- In2GaSb3 in C2/m, Immm order: PBEsol density of states N(E) averaged over approximately E<sub>F</sub> ± 0.4 eV 0.565 states/eV per atom
- ReNb2ZrS8 in P3m1, No. 156: LDA density of states N(E) averaged over approximately E<sub>F</sub> ± 0.4 eV 0.590 states/eV per atom